{"compound": "LaAuCuGa2", "space_group": "P4/nmm", "method": "PBEsol", "lattice constant a [Å]": 4.319, "c-axis length [Å]": 10.14, "calculated density [g cm⁻³]": 9.455, "mean distance to the closest neighbouring atom [Å]": 2.622, "average distance from Ga to its 4 nearest neighbors [Å]": 2.517}
{"compound": "RhCo4", "space_group": "I4/m", "method": "PBEsol", "lattice constant a [Å]": 5.616, "c-axis length [Å]": 3.547, "calculated density [g cm⁻³]": 10.05, "mean distance to the closest neighbouring atom [Å]": 2.454, "average distance from Rh to its 12 nearest neighbors [Å]": 2.523}
{"compound": "ZrMoSe4", "space_group": "Cm", "method": "r2SCAN+D3(BJ)", "lattice constant a [Å]": 12.91, "b [Å]": 3.473, "c-axis length [Å]": 6.090, "calculated density [g cm⁻³]": 6.213, "mean distance to the closest neighbouring atom [Å]": 2.575, "angle between the a and c axes of the conventional cell [degrees]": 100.0}
{"compound": "Mo4Fe", "space_group": "I4/m", "method": "PBEsol", "lattice constant a [Å]": 6.840, "c-axis length [Å]": 3.116, "calculated density [g cm⁻³]": 10.02, "mean distance to the closest neighbouring atom [Å]": 2.636, "average distance from Mo to its 8 nearest neighbors [Å]": 2.667}
{"compound": "WSTe", "system": "two-dimensional (2D) nanosheet, bilayer, parallel stacking, S over W", "method": "r2SCAN+D3(BJ)", "lattice constant a [Å]": 3.347, "mean distance to the closest neighbouring atom [Å]": 2.523, "vertical distance between the top and bottom atoms [Å]": 10.00, "spacing d between monolayer centers in the bilayer [Å]": 6.632}
{"compound": "CuZrSi", "space_group": "Pnma", "method": "r2SCAN", "lattice constant a [Å]": 6.509, "b [Å]": 3.921, "c-axis length [Å]": 7.259, "calculated density [g cm⁻³]": 6.556, "mean distance to the closest neighbouring atom [Å]": 2.499, "average distance from Zr to its 16 nearest neighbors [Å]": 3.027}
{"compound": "Zr3GaN", "space_group": "Cmcm", "method": "r2SCAN", "lattice constant a [Å]": 3.398, "b [Å]": 11.41, "c-axis length [Å]": 8.850, "calculated density [g cm⁻³]": 6.915, "mean distance to the closest neighbouring atom [Å]": 2.384, "average distance from N to its 6 nearest neighbors [Å]": 2.278}
{"compound": "cadmium diarsenide", "space_group": "I4122", "method": "PBEsol", "lattice constant a [Å]": 7.960, "c-axis length [Å]": 4.672, "calculated density [g cm⁻³]": 5.885, "mean distance to the closest neighbouring atom [Å]": 2.533, "average distance from Cd to its 4 nearest neighbors [Å]": 2.692, "experiment": "a = 7.954, c = 4.678 Å (tetragonal, 300 K), density = 5.86 g/cm³ (293 K)"}
{"compound": "cubic calcium fluoride", "method": "HSE06", "lattice constant a [Å]": 5.468, "calculated density [g cm⁻³]": 3.172, "mean distance to the closest neighbouring atom [Å]": 2.368, "average distance from Ca to its 8 nearest neighbors [Å]": 2.368, "experiment": "a = 5.462 Å (fluorite), density = 3.19 g/cm³ (298 K, Eu-activated)"}
{"compound": "cubic indium nitride", "method": "r2SCAN", "lattice constant a [Å]": 5.004, "calculated density [g cm⁻³]": 6.828, "mean distance to the closest neighbouring atom [Å]": 2.167, "average distance from In to its 4 nearest neighbors [Å]": 2.167, "experiment": "a = 4.98 Å (cubic, 300 K), density = 6.97 g/cm³ (cubic, X-ray)"}
{"compound": "Ni3GeTe2", "system": "two-dimensional (2D) nanosheet, 2L, parallel orientation, Te eclipsing Te", "method": "r2SCAN+D3(BJ)", "lattice constant a [Å]": 3.900, "mean distance to the closest neighbouring atom [Å]": 2.458, "vertical distance between the top and bottom atoms [Å]": 13.91, "spacing d between monolayer centers in the bilayer [Å]": 8.773}
{"compound": "TiCoCu", "space_group": "Cmcm", "method": "r2SCAN", "lattice constant a [Å]": 3.014, "b [Å]": 12.56, "c-axis length [Å]": 3.928, "calculated density [g cm⁻³]": 7.608, "mean distance to the closest neighbouring atom [Å]": 2.485, "average distance from Co to its 10 nearest neighbors [Å]": 2.553}
{"compound": "Ru2NiAl", "space_group": "Fm-3m", "method": "PBEsol", "lattice constant a [Å]": 5.862, "calculated density [g cm⁻³]": 9.492, "mean distance to the closest neighbouring atom [Å]": 2.538, "average distance from Ru to its 8 nearest neighbors [Å]": 2.538}
{"compound": "Sc2AuTl", "space_group": "P4/mmm", "method": "r2SCAN", "lattice constant a [Å]": 3.442, "c-axis length [Å]": 7.166, "calculated density [g cm⁻³]": 9.606, "mean distance to the closest neighbouring atom [Å]": 2.979, "average distance from Tl to its 14 nearest neighbors [Å]": 3.277}
{"compound": "Pt2Ni", "space_group": "I4/mmm", "method": "PBEsol", "lattice constant a [Å]": 2.718, "c-axis length [Å]": 11.02, "calculated density [g cm⁻³]": 18.32, "mean distance to the closest neighbouring atom [Å]": 2.588, "average distance from Ni to its 12 nearest neighbors [Å]": 2.631}
{"compound": "Ag2Ba", "space_group": "P6/mmm", "method": "r2SCAN", "lattice constant a [Å]": 4.868, "c-axis length [Å]": 4.336, "calculated density [g cm⁻³]": 6.587, "mean distance to the closest neighbouring atom [Å]": 3.057, "average distance from Ba to its 12 nearest neighbors [Å]": 3.550}
{"compound": "RuNb5Ge2", "space_group": "P-4m2", "method": "r2SCAN", "lattice constant a [Å]": 5.082, "c-axis length [Å]": 5.054, "calculated density [g cm⁻³]": 9.044, "mean distance to the closest neighbouring atom [Å]": 2.605, "average distance from Ge to its 12 nearest neighbors [Å]": 2.836}
{"compound": "NbScN2", "space_group": "R3m", "method": "r2SCAN", "lattice constant a [Å]": 3.058, "c-axis length [Å]": 16.25, "calculated density [g cm⁻³]": 6.282, "mean distance to the closest neighbouring atom [Å]": 2.195, "average distance from Nb to its 6 nearest neighbors [Å]": 2.226}
{"compound": "VSe2H", "system": "two-dimensional (2D) nanosheet, bilayer, 180° twist, Se on top of Se", "method": "HSE06+D3", "lattice constant a [Å]": 3.206, "vertical distance between the top and bottom atoms [Å]": 10.46, "spacing d between monolayer centers in the bilayer [Å]": 7.129}
{"compound": "GaInPSb", "space_group": "P2221", "method": "r2SCAN", "lattice constant a [Å]": 6.016, "b [Å]": 6.037, "c-axis length [Å]": 5.982, "calculated density [g cm⁻³]": 5.156, "mean distance to the closest neighbouring atom [Å]": 2.529, "average distance from P to its 4 nearest neighbors [Å]": 2.519}
{"compound": "LiNaTa2Se6", "space_group": "Amm2", "method": "r2SCAN", "lattice constant a [Å]": 8.045, "b [Å]": 7.416, "c-axis length [Å]": 11.58, "calculated density [g cm⁻³]": 4.161, "mean distance to the closest neighbouring atom [Å]": 2.467, "average distance from Ta to its 4 nearest neighbors [Å]": 2.411}
{"compound": "ZnCuNiY", "space_group": "R3m", "method": "r2SCAN", "lattice constant a [Å]": 4.160, "c-axis length [Å]": 13.52, "calculated density [g cm⁻³]": 6.797, "mean distance to the closest neighbouring atom [Å]": 2.521, "average distance from Zn to its 6 nearest neighbors [Å]": 2.454}
{"compound": "InCuY2C", "space_group": "P4/mmm", "method": "PBEsol", "lattice constant a [Å]": 4.988, "c-axis length [Å]": 3.853, "calculated density [g cm⁻³]": 6.377, "mean distance to the closest neighbouring atom [Å]": 2.399, "average distance from Y to its 2 nearest neighbors [Å]": 2.494}
{"compound": "cubic perovskite barium stannate", "method": "PBEsol", "lattice constant a [Å]": 4.125, "calculated density [g cm⁻³]": 7.194, "mean distance to the closest neighbouring atom [Å]": 2.233, "average distance from Ba to its 12 nearest neighbors [Å]": 2.917, "experiment": "a = 4.101 Å (cubic perovskite, powder, X-ray diffraction), density = 7.24 g/cm³"}